Computed values

The ligand transfer F* + Hacac → acac* + HF, which hands acac to a top Al atom (originally bonded to 3 N and 3 F) on AlN(0001), with three F for every four top Al atoms (1.33 nm² cell) was studied in transition-state theory on r²SCAN+rVV10 (remark: this method missed its lab check on barriers; a bond has opened before the start, over an unknown barrier; the barrier may be largely the molecule's release from another site; the polar slab has an unscreened field; the products lie above the transition state), where its log10 of the surface reaction rate constant in s⁻¹ at 150 °C, from the adsorbed state equals 7.0, its log10 of the surface reaction rate constant in s⁻¹ at 250 °C, from the adsorbed state equals 8.1 and its log10 of the surface reaction rate constant in s⁻¹ at 350 °C, from the adsorbed state equals 8.9.